Computed values

[GGA-PBEsol] AuAl2 (P-3m1) (remark: doubtful): Fermi velocity averaged over the Fermi surface = 10.05 10⁵ m/s
[PBE+D3(BJ)] Ta2O5 (P21/m) (remark: doubtful): unit cell dimension c = 6.903 Å, cell angle beta (conventional cell) = 90.42 deg
[WC] InNbC2 (P63mc): direction-averaged hole mass mh (harmonic mean) = 0.697 mₑ
[PBE+D3] 3R-GaSe, (0001) in-plane biaxial strain of +2% (remark: doubtful: the gap is so narrow that the bands may be inverted): electron effective mass = 0.07 mₑ; vs experiment: unstrained GaSe (phase not stated): electron mass = 1.6 m_e (along c, indirect-gap conduction band minimum)
[HSE06 hybrid DFT] ScAlN2 (R-3m): computed smallest direct gap = 3.906 eV
[revPBE] CoPtNi2Al4 (I4/mmm), (001) in-plane biaxial strain of -1%: total magnetic moment per atom = 0.13 Bohr magnetons per atom
[HSE06 hybrid DFT] Pb2ZrTiO6 (R3m): computed smallest direct gap = 4.290 eV
[PET-OMAD-S (machine-learned potential)] LaCu (Pm-3m): isotropic aggregate VP = 3.331 km/s, speed of sound (shear waves, polycrystal) = 1.382 km/s, Debye temperature ΘD from the average sound velocity = 164.0 K
[GGA-PBE] TaNb2WCo8 (R3m), ferromagnetic configuration: average volume per atom = 12.5 Å³ per atom
[GGA-PBE] TaRu2Al (P4/mmm), under +1.8% shear between [100] and [001] (remark: without LO-TO splitting): maximum zone-center phonon frequency (no LO-TO splitting) = 353 cm⁻¹
[LAK] BaAs2 (P6/mmm): mean density of states in a window of roughly ±0.2 eV centred on EF = 0.470 states/eV per atom
[GGA-PBEsol] MgLa6Al (P4/mmm): average volume per atom = 30.3 Å³ per atom